DFT results

Formula  System  Theory  Remark  ⁶⁹Ga principal hyperfine coupling constant (smallest in magnitude) [MHz]  Middle principal value of A(⁶⁹Ga) by magnitude [MHz]  Gallium-69 hyperfine parameter along the principal axis of strongest coupling [MHz]
alpha-gallium nitride  Hg_Ga defect, charge +1, spin 1, about Cs symmetry, nucleus: Ga with 4 N at 1.93 to 1.96 Å, 3.92 Å from the atom with the most spin, mean of 2 alike  HSE06  the isotropic part lacks core polarization  -15.8  -18.9  -19.4